Calculated properties

formula; symmetry; system; method; remark; workfunction [eV]; experimental value
Zr2NbSe6; -; arsenic substitutional on selenium (next to 1 Nb and 2 Zr) in a sheet, 1 in 18; MS0; -; 5.18; -
FePtNi; -; (100)-cut slab, about 8 Å thick (on the ordered crystal's own axes); HSE06; -; 4.73; -
WMo2O8; P-3m1, no. 164; two-dimensional structure, 1 layer; rev-vdW-DF2; -; 6.06; -
Au4Cu4Ge; I4/mmm, no. 139; (001) face, 7.5 Å film; HSE06; doubtful; 4.80; -
Hf2Nb3C2N3; C2/m, no. 12; (100) face, 9.2 Å film; HSE06; -; 4.50; -
HfCo2Ga5; I4/mmm, no. 139; (100) face, 5.9 Å film; PBEsol; -; 4.52; -
BaSr3Pd; I4mm, no. 107; (100) face, 9.1 Å film; PBEsol; -; 2.55; -
PtSSe; -; chlorine substitutional on selenium in a sheet, 1 in 12; AM05; doubtful; 4.91; -
Mg3In2Ga; Cmmm, no. 65; (010) face, 20.4 Å film; HSE06; -; 3.85; -
MgAgBi; -; (110) film, about 12 Å thick, with Hg for the outermost Ag; BEEF-vdW; -; 4.33; -
Sr2N2F; C2/c, no. 15; (010) face, 8.4 Å film; PBEsol; -; 2.05; -
MgIrAgIn; F-43m; (110) surface, 6.8 Å film; v2-sregTM; -; 4.40; -
Y2Pd2In; P4/mbm, no. 127; (100) face, 3.8 Å film; r2SCAN+SOC; -; 3.21; -
Y5GeTe4; I4/m, no. 87; (001) face, 12.0 Å film; r²SCAN; -; 2.98; -
Y2SnC; R-3m; (11-20) surface, 7.2 Å film; LDA; doubtful; 2.63; -
Nb4W3; -; (0001) film, about 13 Å thick ({111} on the underlying cubic axes); HSE06; -; 4.15; -
Ni6Zn2Ge; P-62m, no. 189; (10-10) face, 11.7 Å film; PBEsol; -; 4.92; -
HfTi2N2; Immm; (010) surface, 8.2 Å film; BEEF-vdW; -; 3.34; -
Ca2Pd4InSn; -; (10-10)-cut slab, about 8 Å thick; HSE12s; -; 3.38; -
ordered Sr1.5Ca0.5Zn; P4/mmm, no. 123; (110) face, 8.2 Å film; HSE06; -; 2.74; -
ordered SnS1.2Se0.8; -; arsenic substitutional on sulfur (site 2 of 3) in a sheet, 1 in 12; EV93; -; 5.78; -
HgTl; Pm-3m, no. 221; (110) face, 5.3 Å film; HSE03+SOC; -; 3.94; -
YFeCrSi2; I-4m2, no. 119; (100) face, 7.7 Å film; WC; -; 3.86; -
Pt3Ag7; Pmm2, no. 25; (110) face, 9.2 Å film; vdW-DF-cx; -; 4.88; -
TiRuAgAl; I-4m2; (100) surface, 7.5 Å film; r2SCAN+rVV10; -; 4.24; -
YPdBC; -; (100) film, about 9 Å thick (on the ordered crystal's own axes), with Rh for the outermost Pd; HSE06; -; 3.79; -
TiNb3C2P2; P3m1, no. 156; (11-20) face, 8.1 Å film; vdW-DF-cx; -; 4.21; -
TaNi5; Cmmm, no. 65; (100) face, 3.6 Å film; HSE06; -; 4.61; -
Rh2NiAl4; R-3m, no. 166; (11-20) face, 10.3 Å film; r2SCAN+rVV10; -; 4.85; -
TaGe2; P6222, no. 180; (11-20) face, 6.6 Å film; vdW-DF3-opt1; -; 4.42; -
Mg2Y3Sc; P4/mmm, no. 123; (101) face, 7.0 Å film; v2-sregTM; doubtful: the cells may differ in a second way, such as a distortion that only some of them made, so their differences needn't come from the stated change; 3.30; -
B20 NiSi; P213; (001) surface, 8.9 Å film; PBEsol; -; 4.79; NiSi (Pnma): work function 4.84 eV